Computed values

MS-B86bl run on beta-Ba₂TiO₄, substitutional Rb impurity at the Ba site (Rb_Ba) (6-fold site), 1 out of 8 finished: net spin moment of the cell = 1 μB, largest spin moment on one atom = 0.406 μB
r²SCAN run on Zr4TiZn (space group Cmmm), neutral Ti-on-Zn antisite, 36-atom cell finished: mean outward shift of the defect site's first shell of neighbours = -0.026 Å, largest shift of a host atom = 0.163 Å
PBEsol run on SrPd5Bi2, (001) film, about 12 Å thick (on the ordered crystal's own axes), with As for the outermost Bi finished: work function = 4.8 eV
SCAN+rVV10 run on IrAs3 (space group Im-3), Sb substituting for As, 1 in 24 (remark: doubtful: it includes the strain energy of another functional's geometry) finished: substitution energy = 0.5 eV